DFT results

| formula | symmetry | case | theory | remark | b(⁹¹Zr) (axial hf coupling, A∥ = a + 2b) [MHz] |
|---|---|---|---|---|---|
| monoclinic ZrO2 | P21/c | Nb on Zr's site next to interstitial O, charge -2, spin 1/2, about C1 symmetry, nucleus: Zr with 8 O at 2.08 to 2.52 Å, 3.39 Å from the atom with the most spin | r²SCAN on HSE06 geometries | hardly checked against measurements for such a metal; the isotropic part lacks core polarization; in a test radical the isotropic part was over 25% off the all-electron value | 0.50 |